compound, symmetry, method, result
rhombohedral Al₄As₃GaN₂, R3m, r2SCAN, volume 18 Å³ per atom
AlBi2Se4, Pbam, SG4, formation energy -0.4 eV per atom